Calculated properties

[r2SCAN+rVV10] Al2Ti [Cmmm], Mo_{Al} defect (site 1 of 3), 1-in-24 replacement: density of states within about 0.4 eV of the Fermi level = 0.484 states/eV per atom
[r2SCAN+SOC] CHf4N4Nb [R3m], Va_{Hf}^× defect (site 4 of 4), supercell of 30 atoms: density of states within about 0.4 eV of the Fermi level = 0.263 states/eV per atom
[r2SCAN] Ru6Si5Ti [C2/m], Va_{Si}^× defect (site 1 of 3), 36-site supercell, all Δμ = 0 relative to the elemental phases (remark: doubtful): formation energy = 1.32 eV
[PBEsol+DMFT] Cr6FeMn [P4/mmm], Pt_{Fe} defect, 1-in-4 replacement: largest lasting moment of a d shell in the paramagnet = 1.822 μB, largest instantaneous moment of a d shell = 2.627 μB
[HSE06] LaAuS2 [R-3m]: computed band gap = 3.21 eV
[optB88-vdW] CuNb2Ti(110) slab [P4mm], 9.2 Å thick: density of states within about 0.2 eV of the Fermi level = 1.076 states/eV per atom
[r2SCAN] Ir8Pt [I4/mmm], (100) surface, 8.1 Å film: work function = 4.90 eV
[PBEsol] Al7CoNi3Rh3 [P1], Co_{Ni}^× defect (next to 8 Al, 2 Co and 4 Rh), 28-site supercell, all Δμ = 0 relative to the elemental phases: formation energy = -0.02 eV
[HSE06] Pd2Au6Al, (100) film, about 14 Å thick (on the ordered crystal's own axes), with Ag for the outermost Au: work function = 4.41 eV
[PBEsol] Cu2InS3 [Cm]: volume = 19.3 Å³ per atom
[HSE06] Ge6Ru7Sc4 [Im-3m], Bi_{Ge} defect, 1-in-12 replacement (remark: doubtful: it includes the strain energy of another functional's geometry): substitution energy = 1.13 eV
[PBEsol] C27La2Nb25 [Immm], two solute atoms near each other: density of states within about 0.4 eV of the Fermi level = 0.361 states/eV per atom
[HSE06+D3] BrPoSc [Pmmn], 2D form, 2 ML: computed band gap = 0.89 eV
[r2SCAN] Nb6NiAu [Pm-3]: lattice constant a = 5.148 Å
[r2SCAN+rVV10] HfZn3Zr12 [P4/mmm], Va_{Zr}^× defect (site 2 of 5), 32-site supercell, all Δμ = 0 relative to the elemental phases: formation energy = 1.70 eV
[HSE06] GeO2 [Ima2], Sn_{Ge} defect, dopant: Sn, 8.33%: computed widest gap near the Fermi level = 5.386 eV, computed gap between filled and empty levels = 5.386 eV; vs measured: undoped GeO2 (rutile, P42/mnm): band gap 4.68 eV
[r2SCAN] HfGe3O8 [C2/m]: lattice constant a = 8.967 Å, lattice constant b = 5.972 Å, lattice constant c = 4.525 Å
[WC] GeMn3 [I4/mmm]: density of states within about 0.4 eV of the Fermi level = 0.658 states/eV per atom, spin polarisation near the Fermi level = -41.31 %, largest spin moment on one atom = 2.569 μB; vs measured: ordered moment 3.4 μB (D0_22, for Mn, 298 K, composition Mn3.4Ge, site I)
[PET-OMAD-S (machine-learned potential)] Rh5AuIn4 [P4/mmm], neutral In vacancy (14-fold site), 40-atom cell, from the pure elements: formation energy = 2.89 eV
[HSE06] Ba4OP2(110) slab [Cmce], 16.2 Å thick: ionization energy = 2.81 eV
[MACE-MPA-0 (machine-learned potential)] Ga3Sr2 [C2/c], Ge_{Ga} defect (site 3 of 3), 1-in-18 replacement: substitution energy = -0.45 eV
[r2SCAN] AlAu2Mg3Y3 [P-62m], Mg_{i}^× defect, supercell of 27 atoms (remark: doubtful: the result may have an error that comes from the set-up or the analysis): largest shift of a host atom = 2.130 Å
[PBEsol] Ga5YZn [P4/mmm], In_{Ga} defect (11-fold site), 1-in-20 replacement: substitution energy = 0.23 eV
[r2SCAN] Sn3Ti5 [P6_3/mcm], Al_{Sn} defect, 1-in-12 replacement: lattice constant a = 8.015 Å, lattice constant c = 5.409 Å, mean distance from the doped site to its 11 nearest neighbours = 2.842 Å, change in volume per atom = -0.925 %